When HF-adsorbed β-Si3N4(0001) (rearranged, initially clean, 9.3 molecules/nm²) (1.50 nm² cell) is calculated with r2SCAN+rVV10 (remark: a rebuilt layer, which a real surface needn't reach; from a provisional projection), the initial mean ICOHP of the N–Si back bonds that survive modification, for surface N that ends up lifted and bonded to 3 added H is -8.60 eV and the ⟨ICOHP⟩ of intact N–Si back bonds after modification (lifted surface N carrying 3 added H) is -4.17 eV.